Within SCAN0, Na2CN2 (space group C2/m) (+2% (001) biaxial strain) is found to have a calculated min. direct gap of 5.416 eV.